Simulation summary

According to DFT-r2SCAN, a neutral aluminum vacancy (site 2 of 5) in Ga2Al5As7 (No. 8) (42-site supercell) has a mean outward shift of the defect site's first shell of neighbours of -0.121 Å and a largest shift of a host atom of 0.172 Å.

At the DFT-r2SCAN level, a neutral ruthenium-on-copper antisite defect in Ru2PtCuAl2 (No. 65) (24-site supercell) shows a mean outward shift of the defect site's first shell of neighbours of 0.048 Å and a largest shift of a host atom of 0.086 Å.

At the DFT-r2SCAN level, a neutral germanium vacancy (site 5 of 5) in ordered GeSe0.4Te0.6 (No. 8) (30-site supercell) shows a mean outward shift of the defect site's first shell of neighbours of 0.073 Å and a largest shift of a host atom of 0.213 Å.

According to DFT-r2SCAN, a neutral Se-on-Sc antisite (site 1 of 2) in Sc6Sb3AsSe2 (C2/m) (36-atom cell) has a mean outward shift of the defect site's first shell of neighbours of 0.185 Å and a largest shift of a host atom of 0.462 Å.

According to DFT-PBEsol, a neutral copper-on-lanthanum antisite defect in La2Ir3CuP4 (No. 115) (30-site supercell) has a mean outward shift of the defect site's first shell of neighbours of -0.038 Å and a largest shift of a host atom of 0.675 Å.

At the DFT-r2SCAN level, a neutral Sr vacancy in SrLaGe4 (I-4m2) (30-atom cell) shows a mean outward shift of the defect site's first shell of neighbours of -0.063 Å and a largest shift of a host atom of 0.291 Å.

According to DFT-r2SCAN, a neutral indium vacancy (site 1 of 3) in In3Ga3AsSb5 (No. 156) (36-site supercell) has a mean outward shift of the defect site's first shell of neighbours of -0.409 Å and a largest shift of a host atom of 0.485 Å.

According to DFT-r2SCAN, a neutral phosphorus vacancy (4-fold site) in Y2Ir4CuP3 (No. 115) (40-site supercell) has a mean outward shift of the defect site's first shell of neighbours of 0.266 Å and a largest shift of a host atom of 0.266 Å.

At the DFT-r2SCAN level, a neutral magnesium vacancy in MgZn3Se3Te (No. 38) (32-site supercell) shows a mean outward shift of the defect site's first shell of neighbours of -0.119 Å and a largest shift of a host atom of 0.162 Å.

At the DFT-r2SCAN level, a neutral nickel vacancy in Fe2NiZnN (No. 123) (30-site supercell) shows a mean outward shift of the defect site's first shell of neighbours of 0.001 Å and a largest shift of a host atom of 0.047 Å.

At the DFT-r2SCAN level, a neutral Y-on-Ra antisite in Ra2YOsO6 (I4/mmm) (40-atom cell) (remark: not the ground state) shows a mean outward shift of the defect site's first shell of neighbours of -0.150 Å and a largest shift of a host atom of 0.152 Å.

At the DFT-r2SCAN level, a neutral zinc vacancy (site 4 of 4) in ordered ZnS0.25Te0.75 (No. 160) (32-site supercell) shows a mean outward shift of the defect site's first shell of neighbours of -0.108 Å and a largest shift of a host atom of 0.134 Å.

At the DFT-r2SCAN level, a neutral rubidium vacancy in Rb2ReFCl5 (No. 107) (36-site supercell) shows a mean outward shift of the defect site's first shell of neighbours of 0.081 Å and a largest shift of a host atom of 0.262 Å.

At the DFT-r2SCAN level, a neutral arsenic-on-antimony antisite defect (next to 4 In) in InAlAsSb (No. 156) (32-site supercell) shows a mean outward shift of the defect site's first shell of neighbours of -0.120 Å and a largest shift of a host atom of 0.146 Å.

According to DFT-r2SCAN, a neutral silver vacancy (site 2 of 4) in Ag5In2Sn (No. 47) (32-site supercell) has a mean outward shift of the defect site's first shell of neighbours of -0.048 Å and a largest shift of a host atom of 0.162 Å.

According to DFT-r2SCAN, a neutral aluminum-on-copper antisite defect (site 3 of 3) in Ca2Cu4Zn3Al (No. 115) (30-site supercell) has a mean outward shift of the defect site's first shell of neighbours of 0.083 Å and a largest shift of a host atom of 0.134 Å.

At the DFT-r2SCAN level, a neutral indium-on-palladium antisite defect in Zr2PtPdCu2In2 (No. 115) (32-site supercell) shows a mean outward shift of the defect site's first shell of neighbours of 0.104 Å and a largest shift of a host atom of 0.106 Å.

At the DFT-r2SCAN level, a neutral cesium vacancy in Cs2SeF2Cl4 (No. 139) (36-site supercell) shows a mean outward shift of the defect site's first shell of neighbours of 0.045 Å and a largest shift of a host atom of 0.166 Å.

At the DFT-r2SCAN level, a neutral selenium vacancy (site 1 of 3) in Cd2Hg2Se3Te (No. 1) (32-site supercell) shows a mean outward shift of the defect site's first shell of neighbours of -0.123 Å and a largest shift of a host atom of 2.018 Å.

According to DFT-PBEsol, a neutral gallium-on-cobalt antisite defect (next to 4 Ga and 4 Zn) in Co4ZnGa3 (No. 123) (32-site supercell) has a mean outward shift of the defect site's first shell of neighbours of 0.103 Å and a largest shift of a host atom of 0.146 Å.

According to DFT-r2SCAN, a neutral niobium vacancy in double perovskite Ca2AlNbO6 (40-site supercell) has a mean outward shift of the defect site's first shell of neighbours of 0.147 Å and a largest shift of a host atom of 0.365 Å.

At the DFT-PBEsol level, a neutral zinc vacancy in Au6ZnGa (No. 12) (32-site supercell) shows a mean outward shift of the defect site's first shell of neighbours of -0.052 Å and a largest shift of a host atom of 0.112 Å.

At the DFT-r2SCAN level, a neutral lanthanum-on-strontium antisite defect in SrLa2Ag (No. 99) (32-site supercell) shows a mean outward shift of the defect site's first shell of neighbours of -0.064 Å and a largest shift of a host atom of 0.212 Å.

According to DFT-r2SCAN, a neutral tellurium vacancy (site 2 of 6) in Mg2Zn5STe6 (No. 160) (42-site supercell) has a mean outward shift of the defect site's first shell of neighbours of 0.097 Å and a largest shift of a host atom of 1.900 Å.

At the DFT-r2SCAN level, a neutral Ba vacancy (site 2 of 2) in BaSb (P-62m) (36-atom cell) shows a mean outward shift of the defect site's first shell of neighbours of 0.143 Å and a largest shift of a host atom of 0.243 Å.

According to DFT-r2SCAN, a neutral Al vacancy in Sr2Au2Al (C2/m) (30-atom cell) has a mean outward shift of the defect site's first shell of neighbours of 0.209 Å and a largest shift of a host atom of 0.344 Å.

At the DFT-r2SCAN level, a neutral Ni vacancy (11-fold site) in Ni8InSn2 (Immm) (33-atom cell) shows a mean outward shift of the defect site's first shell of neighbours of -0.008 Å and a largest shift of a host atom of 0.176 Å.

At the DFT-r2SCAN level, a neutral antimony-on-palladium antisite defect (site 2 of 3) in Sr3Pd4Sb4 (No. 47) (33-site supercell) shows a mean outward shift of the defect site's first shell of neighbours of 0.280 Å and a largest shift of a host atom of 0.299 Å.

According to DFT-r2SCAN, a neutral Mg vacancy (next to 2 In and 10 Mg) in Mg8In (I4/mmm) (27-atom cell) has a mean outward shift of the defect site's first shell of neighbours of -0.022 Å and a largest shift of a host atom of 0.121 Å.

According to DFT-r2SCAN, a neutral yttrium vacancy in Mg3Y3CuZnAl (No. 174) (27-site supercell) has a mean outward shift of the defect site's first shell of neighbours of -0.104 Å and a largest shift of a host atom of 0.435 Å.

According to DFT-r2SCAN, a neutral Sb vacancy in Sn4Sb2TeSe (Fmm2) (32-atom cell) has a mean outward shift of the defect site's first shell of neighbours of 0.075 Å and a largest shift of a host atom of 0.143 Å.

According to DFT-r2SCAN, a neutral gold-on-copper antisite defect (4-fold site) in Ba2AuCu3As4 (No. 115) (40-site supercell) has a mean outward shift of the defect site's first shell of neighbours of 0.088 Å and a largest shift of a host atom of 0.093 Å.